Calculated properties

HSE06+D3(BJ) gives an isolated sheet of TiS₂ in R3m, no. 160 (5 monolayers) a calculated minimum vertical band gap of 1.485 eV. DFT-r2SCAN gives the (010) facet of Cd₂Hg₃S₃Se₂ in Imm2, no. 44 (t_film = 6.3 Å) a calculated minimum vertical band gap of 1.129 eV. N12-SX gives the (110) facet of rock-salt RaO (t_film = 4.0 Å) a calculated minimum vertical band gap of 2.514 eV. As measured, bulk LiGaO2 (Pna21) has a band gap of 5.2 eV. DFT-HSE06 predicts that the (110) surface of LiGaO2 in I-42d (7.9 Å film) has a calculated minimum vertical band gap of 4.375 eV.